Computed values

A magnesium–oxygen divacancy in MgO (Fm-3m, #225) (charge +1, spin 1/2, about C4v symmetry, nucleus: Mg with 6 O at 2.06 to 2.15 Å, 2.15 Å from the atom with the most spin, mean of 4 alike) was studied in PBEsol on HSE06 geometries (remark: the isotropic part lacks core polarization), where its ²⁵Mg Fermi contact term a_iso equals 1.88 MHz and its magnesium-25 anisotropic HFCC b defined by A∥ = a_iso + 2b equals -0.12 MHz.